* PbSi₃ [Pmmn], with the lattice vectors of SnSi₃: r2SCAN (remark: doubtful: the gap is so narrow that the bands may be crossed or inverted) computed smallest direct gap 0.323 eV
* ordered Mg₀.₅Zn₀.₅S₀.₇₅Se₀.₂₅ [P3m1]: HSE03 computed smallest direct gap 2.814 eV
* Cs2CuBiCl6 [I4/mmm], on the lattice of Cs2CuAuCl6: HSE06 computed smallest direct gap 3.088 eV
* SeBr3 [Cm], on the lattice of TeBr3: DD-r²SCANH computed smallest direct gap 3.092 eV